Simulation summary

1. the gas-phase protolysis ZrClI3 + HI → ZrI4 + HCl: ωB97X-D3(BJ) length of the newly formed Zr–I bond in the first product 2.64 Å, BO_Mayer(Zr–I) of the new bond in product 1 1.24, net atomic charge of Zr in the first product by Hirshfeld partitioning 0.34 e, newly formed H–Cl bond distance in product 2 1.28 Å, Mayer bond index for the H-Cl bond formed in the second product 0.99